Calculated properties

We ran Stillinger-Weber (force field) on triclinic CdHg<sub>3</sub>Zn<sub>2</sub>Se<sub>6</sub> (space group P1) and found that its shear modulus (VRH average) is 23.10 GPa, its E<sub>VRH</sub> is 60.93 GPa, its max. Γ phonon freq. (computed cell) is 307.7 cm-1, its mixing enthalpy with respect to Imm2 Cd<sub>2</sub>ZnSe<sub>3</sub> and Imm2 Hg<sub>2</sub>ZnSe<sub>3</sub> is 0.085 meV atom⁻¹, its Poisson's ratio ν<sub>H</sub> in the Hill approximation is 0.319 and its polycrystalline longitudinal elastic wave velocity v<sub>l</sub> is 3.528 km/s.

When trigonal MgHg<sub>5</sub>S<sub>2</sub>Te<sub>4</sub> (space group P3m1) is calculated with DFT-PBEsol, the shear modulus (VRH average) is 13.01 GPa, the E<sub>VRH</sub> is 35.52 GPa, the second-order elastic constant C<sub>11</sub> is 65.79 GPa, the second-order elastic constant C<sub>12</sub> is 34.46 GPa, the second-order elastic constant C<sub>13</sub> is 30.45 GPa and the second-order elastic constant C<sub>33</sub> is 72.97 GPa.

We ran PET-OMat-S+D3(BJ) (machine-learned potential) on tetragonal Ba<sub>2</sub>MgS<sub>2</sub>Br<sub>2</sub> (space group I4/mmm) and found that its shear modulus (VRH average) is 19.13 GPa, its E<sub>VRH</sub> is 49.27 GPa, its second-order elastic constant C<sub>11</sub> is 76.21 GPa, its second-order elastic constant C<sub>12</sub> is 24.04 GPa, its second-order elastic constant C<sub>13</sub> is 20.46 GPa and its second-order elastic constant C<sub>33</sub> is 67.62 GPa.

We ran SevenNet-0 (machine-learned potential) on monoclinic Cu<sub>2</sub>Al<sub>2</sub>Se<sub>3</sub>S (space group C2) and found that its shear modulus (VRH average) is 24.75 GPa, its E<sub>VRH</sub> is 66.02 GPa, its max. Γ phonon freq. (computed cell) is 377.1 cm-1, its mixing enthalpy with respect to I-42d CuAlSe<sub>2</sub> and I-42d CuAlS<sub>2</sub> is 4.792 meV atom⁻¹, its Poisson's ratio ν<sub>H</sub> in the Hill approximation is 0.334 and its polycrystalline longitudinal elastic wave velocity v<sub>l</sub> is 4.752 km/s.